First-principles data

Within optB88-vdW//rev-vdW-DF2, the cyclo[CH₂CH₂CH₂CH₂CH₂CH₂CHCH] ring on Al-terminated CuAl₂(001) (θ phase) (remark: the same calculation in rev-vdW-DF2 missed its lab check on binding energies) is found to have a harmonic Gibbs free energy of adsorption at 10 Pa and 200 °C of 0.08 eV, a harmonic Gibbs free energy of adsorption at 10 Pa and 300 °C of 0.37 eV and a harmonic Gibbs free energy of adsorption at 10 Pa and 400 °C of 0.65 eV.